Computed values

## methyl-terminated amorphous SiO$_{2}$ with residual OH (2.8 Si-CH$_{3}$ and 1.4 OH per nm²), a model of SiOCH, (tert-butyl)phosphine adsorbed, lateral cell area: 1.45 nm²
transition-state theory on optB88-vdW//r²SCAN+rVV10 results
remark: not checked against measurements; one patch of a glass that a learned potential made; the slab may have a lower form
Arrhenius desorption activation energy of the intact molecule at 250 °C: 0.70 eV
log10 k$_{des}$ (k$_{des}$ in s⁻¹) for desorption of the intact molecule at 150 °C: 8.3
log10 k$_{des}$ (k$_{des}$ in s⁻¹) for desorption of the intact molecule at 250 °C: 9.9
log10 k$_{des}$ (k$_{des}$ in s⁻¹) for desorption of the intact molecule at 350 °C: 11.0
log10 k$_{des}$ (k$_{des}$ in s⁻¹) for desorption of the intact molecule at 450 °C: 11.7